DFT results

r2SCAN+rVV10 shifted to the HSE06 gap gives Tl2AgAsCl6 (space group I4/m) a refractive index at long wavelengths of 2.29, an electronic permittivity of 5.26, a refractive index at 589 nm of 2.45, a birefringence at long wavelengths of 0.045, a birefringence at 589 nm of 0.059 and an onset of direct absorption at 1 per μm of 3.33 eV.

r2SCAN shifted to the HSE06 gap predicts that PaOS (space group P4/nmm) has a refractive index at long wavelengths of 4.07, an electronic permittivity of 16.6, a refractive index at 589 nm of 2.05, a birefringence at long wavelengths of 1.832, a birefringence at 589 nm of 0.584 and an onset of direct absorption at 1 per μm of 1.01 eV.